{"formula": "CsRbSe6", "sg": "P1", "xc": "GW (G₀W₀@r2SCAN)", "theoretical band gap [eV]": 2.46}